Computed values

compound; symmetry; case; theory; remark; formation energy E_f [eV]
MgVRu2; P4/mmm, tetragonal; neutral Ru monovacancy, 32-atom cell, from the pure elements; DFT (r2SCAN); -; 1.93
CuInAl4O8; F-43m, cubic; neutral In-on-Al antisite, 56-atom cell, from the pure elements; DFT (r2SCAN); -; 4.25
Heusler TiCu2In; Fm-3m; neutral Cu vacancy, 32-atom cell, from the pure elements; DFT (r2SCAN); -; 0.44
Al2AsSb; P3m1; neutral As vacancy (site 1 of 2), 32-atom cell, from the pure elements; hybrid DFT (HSE06); doubtful: it includes the strain energy of another functional's geometry; 4.21
LaRuIn5; P4/mmm, tetragonal; neutral La monovacancy, 28-atom cell, from the pure elements; hybrid DFT (HSE06); doubtful: it includes the strain energy of another functional's geometry; 3.69
hcp elemental rubidium; -; neutral Rb interstitial, 36-atom cell, from the pure elements; DFT (PBEsol); -; 0.63
Cu4Al3; R-3, rhombohedral; neutral Cu-on-Al antisite, 28-atom cell, Al-rich; DFT (r2SCAN); -; 0.31
ScZnIn2; Cmcm; neutral In vacancy, 32-atom cell, from the pure elements; hybrid DFT (HSE06); doubtful: it includes the strain energy of another functional's geometry; 1.27
InAl5PAs5; P1; neutral In interstitial, 36-atom cell, from the pure elements; r2SCAN+D3(BJ); doubtful: it includes the strain energy of another functional's geometry; 4.56
ScTi5Co6; Immm; neutral Ti vacancy (site 1 of 3), 24-atom cell, from the pure elements; r2SCAN+rVV10; -; 3.21
Hf3Zr3NbN8; R-3m; neutral Zr vacancy, 30-atom cell, from the pure elements; PET-OMat-S (machine-learned potential); -; 3.42
Sc2IrInO8; Cmmm, orthorhombic; neutral O monovacancy (next to 1 Ir), 24-atom cell, from the pure elements; DFT-LDA; doubtful: it includes the strain energy of another functional's geometry; 2.52
Sc3Si5; P1; neutral Sc vacancy (8-fold site), 32-atom cell, Si-rich; DFT (r2SCAN); -; 2.00
TiTa5Nb2; I4/mmm, tetragonal; neutral Nb-on-Ta antisite (next to 8 Ta), 32-atom cell, from the pure elements; vdW-DF2; doubtful: it includes the strain energy of another functional's geometry; -0.05
Sr2Zn4InAl3; P-4m2, tetragonal; neutral Al interstitial, 30-atom cell, from the pure elements; BEEF-vdW; doubtful: it includes the strain energy of another functional's geometry; 1.77
SrCaNI; P-6m2, hexagonal; neutral I monovacancy (next to 6 Sr), 32-atom cell, from the pure elements; DFT (PBEsol); -; 3.38
Ti2PtAl3; P63/mmc, hexagonal; neutral Ti-on-Al antisite, 36-atom cell, from the pure elements; SevenNet-l3i5 (machine-learned potential); -; 0.59
LaAg2Al3; P6/mmm, hexagonal; neutral Al interstitial, 36-atom cell, from the pure elements; PET-OMAD-S (machine-learned potential); -; 1.22
FeCoAl; P3m1, trigonal; neutral Fe monovacancy (14-fold site), 36-atom cell, from the pure elements; PET-OMat-S (machine-learned potential); -; 0.87
In3Ga3AlSb7; Cm, monoclinic; neutral In interstitial, 42-atom cell, from the pure elements; r2SCAN+D3(BJ); doubtful; 1.83
PdCu2; I4/mmm; neutral H interstitial, 27-atom cell, Pd-rich; MACE-MPA-0 (machine-learned potential); -; 0.11
Hf2Ta3Ge4; P21/c; neutral Ta-on-Ge antisite (next to 1 Ge, 3 Hf and 5 Ta), 36-atom cell, from the pure elements; DFT (r2SCAN); -; 3.30
Sn2Si5Ge7; P1, triclinic; neutral Ge-on-Si antisite (site 1 of 5), 28-atom cell, from the pure elements; DFT (PBEsol); -; -0.04
Hf2SnSe5Te; Cm; neutral Se vacancy (site 4 of 5), 27-atom cell, from the pure elements; DFT-LDA; doubtful: it includes the strain energy of another functional's geometry; 1.33